DFT results

With PET-MAD (a learned potential, grain ang: 18, relaxed ang: 14), we obtain for the Ru (11-23) grain boundary (structure 2) a grain boundary formation energy of 1.79 J/m2 and a grain-boundary free volume of 0.329 Å. Calculations on a Σ5(310) grain boundary in Cu with its roomy atom taken out with PET-MAD (a learned potential) yield a grain boundary segregation energy per defect of 0.17 eV, a grain boundary formation energy of 2.02 J/m2 and a grain-boundary free volume of 0.923 Å. With PET-MAD (a learned potential), we obtain for a Σ9(114) grain boundary in Cu with S in hole 1 and its roomy atom taken out and its tight atom taken out a grain boundary segregation energy per defect of -0.271 eV and a grain-boundary free volume of 1.26 Å. Calculations on Si0.5Ge0.5 contacted by amorphous Ti0.33(Si,Ge)0.67 (sample 4) with S in place of Ge at site 3 of plane 3 (neighboring atoms: 3 Ge, 1 Si) with r2SCAN (VASP, relaxed) yield a ΔE_seg (bulk reference) of -0.81 eV, an electron SBH shift of -0.220 eV and a dopant-induced volume change of 1.67 Å3. Calculations on Ga for Ge in plane 4 (site 3, with 2 Ge and 2 Si as neighbours) at a contact of amorphous Ti0.50(Si,Ge)0.50 on Si0.5Ge0.5, sample 1 with r2SCAN (VASP, relaxed) yield a ΔE_seg (bulk reference) of -0.263 eV, an electron SBH shift of 0.799 eV and a dopant-induced volume change of -0.392 Å3. Calculations on As for Si in plane 2 (site 1, with 3 Ge and 1 Si as neighbours) at a contact of amorphous Ti0.50(Si,Ge)0.50 on Si0.5Ge0.5, wide sample 1 with r2SCAN (VASP, relaxed) yield a ΔE_seg (bulk reference) of -0.975 eV, an electron SBH shift of -0.177 eV and a dopant-induced volume change of 1.84 Å3. With PET-MAD (a learned potential), we obtain for a (10-11) ruthenium grain boundary with one O atom in interstitial void 2 and one substituted on the tightly packed Ru site per 2-fold supercell a grain boundary segregation energy per defect of -0.726 eV, a grain boundary formation energy of -0.484 J/m2 and a grain-boundary free volume of 0.661 Å. With r2SCAN (VASP, on a learned potential's structure, mesh ang: 32), we obtain for the Mo Σ7(123) GB with interstitial C at site 3 a grain boundary segregation energy per defect of -1.54 eV and a grain boundary formation energy of 0.744 J/m2. With PET-MAD (a learned potential, unrelaxed), we obtain for In for Si in plane 1 (site 1, with 1 Ti and 4 Si as neighbours) at a contact of amorphous Ti0.50Si0.50 on Si, sample 10 a ΔE_seg (bulk reference) of -0.202 eV. Calculations on Si-site Ga at the junction of amorphous Ti0.50Si0.50 with Si (sample no. 3, layer 1, site no. 4, local environment: 4 Ti, 4 Si) with PET-MAD (a learned potential, unrelaxed) yield a ΔE_seg (bulk reference) of -0.471 eV. With r2SCAN (VASP, relaxed), we obtain for Si-site As at the junction of amorphous Ti0.62Si0.38 with Si (sample no. 2, layer 1, site no. 3, local environment: 4 Ti, 3 Si) a ΔE_seg (bulk reference) of -0.814 eV, an electron SBH shift of -0.129 eV and a dopant-induced volume change of -1.32 Å3. With the mean of r2SCAN and BEEF-vdW, we obtain for O/Re/Re/V(110) at +5.5% strain an adsorption energy of atomic oxygen at 1/4 monolayer coverage of -3.72 eV, an adsorption energy of oxygen on increasing the coverage from 1/4 to 1/2 ML of -3.43 eV and an energy to exchange the top two layers with adsorbed oxygen of 0.00 eV per atom.